DFT results

tetragonal Si₃Ge₂Sn (I-4m2, no. 119) (uniaxially strained by -3.6% along [001]) was studied in DFT-HSE06, where its theoretical minimum direct energy gap equals 0.626 eV, its strain energy equals 9.804 meV/atom and its uniaxial tensile stress (negative in compression) equals -3.653 GPa.
tetragonal osmium(VIII) oxide (OsO₄) (I-42m, no. 121) (under 4 GPa pressure) was studied in DD-r2SCANH, where its theoretical minimum direct energy gap equals 5.934 eV.
YRu2B2 (I4/mmm) was studied in DFT-PBEsol, where its electronic DOS in a window of about ±0.2 eV centered on the Fermi energy equals 0.554 states/eV per atom, its shear modulus (VRH average) equals 51.47 GPa, its modulus of elasticity (Hill average) equals 126.1 GPa, its stiffness matrix element C11 equals 146.9 GPa, its stiffness matrix element C12 equals -1.66 GPa and its stiffness matrix element C13 equals 64.00 GPa.
orthorhombic BaAu₂P₄ (Fddd, no. 70) (biaxial ε∥ = +1%, (010) plane) was studied in DFT-PBEsol (remark: without LO-TO splitting), where its highest Γ-point phonon frequency equals 441 1/cm.